optB86b-vdW on r2SCAN geometries gives Ni impurity in Ta2C (P-3m1) (element-rich limits at μi = μi(pure element) or where a vacancy formation energy reaches zero, other compounds neglected) (remark: the same calculation in r2SCAN missed its lab check) an equilibrium activation energy of diffusion by Ta vacancies, from its most stable site (Ta-rich) of 7.86 eV and an equilibrium activation energy of diffusion by Ta vacancies, from its most stable site (C-rich) of 6.87 eV.
r2SCAN+rVV10 predicts that a superlattice built from repeated rutile TiO2/HfO2 (001) bilayers (stress-free Pm phase, 3/3 periodicity in cation planes) (remark: not checked against measurements; functionals give different space groups) has a share of O in the valence band edge of 0.98, a share of Ti in the conduction band edge of 0.88, a share of Hf in the conduction band edge of 0.06 and a share of O in the conduction band edge of 0.06.
HSE06 on r2SCAN geometries gives an O atom (bonded to 2 Ga and 1 Zn; 3.01 Å from the defect) at interstitial H (charge -1; as H on metal; nearest metals Zn at 1.7 Å, Zn at 1.8 Å, Ga at 3.0 Å, Ga at 3.0 Å and Zn at 3.2 Å) in InGaZnO4 in the amorphous state (remark: such values missed their lab check; a learned potential made the glass; usually not the lowest form at this charge) a quadrupole coupling C_Q of ¹⁷O of 4.18 MHz.
RPBE//rev-vdW-DF2 gives the reaction CH3CHO* → CH3CO* + H* on Co/Si-terminated CoSi2(110) (remark: not checked against measurements) a reaction energy (each species adsorbed separately) of 0.41 eV.
optB88-vdW//PBE0-D3(BJ) gives the gas-phase reaction Al2(N(CH3)2)6 → 2 Al(N(CH3)2)3 (remark: not checked against measurements) a dissociation enthalpy at 298 K of 188.3 kJ/mol.
r2SCAN-D4//ωB97X-D3(BJ) gives the gas-phase dissociation Hf(OtBu)2 → Hf(OtBu) + OtBu (remark: not checked against measurements) a bond dissociation energy at 0 K of 5.00 eV.
RPBE predicts that an ordered alloy formed by replacing 1 out of every 8 Al atoms with Sc in AlN (P63mc) (wurtzite, charge-neutral Al7ScN8 supercell, space group P3m1, uniaxial tension along [0001], other stress components relaxed) (remark: not checked against measurements; earlier instabilities weren't tested) has an ideal tensile strength (first peak of the true stress) of 30.2 GPa, an engineering tensile strain at the peak stress of 14.3 % and a change in the ideal tensile strength from the pure host's of -15.1 %.
scalar-relativistic r2SCAN gives a neutral Rh atom interacting with a neutral In atom in vacuum (lowest electronic state found, unrestricted calculation) an expectation value of S² (0.8 Å apart) of 0.00, an expectation value of S² (0.9 Å apart) of 0.00, an expectation value of S² (1 Å apart) of 2.10, an expectation value of S² (1.1 Å apart) of 2.02, an expectation value of S² (1.2 Å apart) of 2.01 and an expectation value of S² (1.3 Å apart) of 0.00.
r2SCAN with HSE06 band edges gives a Mo_{Al} center in normal spinel MgAl2O4 (under the most favourable growth conditions for the dopant, Δμ_Mo = 0 eV and Δμ_Al = -3.48 eV relative to the elemental phases) (remark: not checked against measurements) a formation energy with Fermi level at valence band top (charge +2) of -4.29 eV, a formation energy with Fermi level at valence band top (charge +1) of -2.06 eV, a formation energy with Fermi level at valence band top (charge 0) of 1.32 eV, a formation energy with Fermi level at valence band top (charge -1) of 7.88 eV, a formation energy with Fermi level at valence band top (charge -2) of 15.20 eV and a formation energy with Fermi level in mid gap of 1.32 eV.
HSE06 gives a Ru_{Zr} center in m-ZrO2 (total spin moment of 2 μB in the 0 charge state and 1 μB in the -1 charge state) (remark: the host also self-traps holes; from an extrapolated curve; such barriers missed their lab check, and real ones can be far lower) a classical capture barrier from the configuration-coordinate curves (hole capture at charge -1) of 1.21 eV.
r2SCAN+rVV10 gives GaEt3 adsorbed on bare NiAl(110) (intact molecule, surface coverage 1.08 nm^-2) (remark: this method missed its lab check; at best metastable, as a reacted form is lower in r2SCAN+rVV10) an adsorption energy (negative if bound) of -1.01 eV.
HSE06 ΔSCF on r2SCAN+rVV10 geometries gives a surface Hf atom (bonded to 6 O, and to N of the adsorbate; 1.7 Å below the adsorbate-free surface's top heavy atom; one of 2 alike) beside intact adsorbed Hf(NMe2)4 on hydroxylated monoclinic HfO2(-111) surface (2.3 terminal OH/nm², 2.3 bridging OH/nm²) (surface concentration Γ = 0.76 nm⁻²) (remark: its lab check passed, but had no case like this; its calibration, in a metal, may not carry over; at best metastable, as a reacted form is lower; less sure for a transition metal in a compound) a core-level Hf 4f7/2 binding energy (from the vacuum level of the adsorbate-free surface, calibrated to one measured line) of 21.28 eV.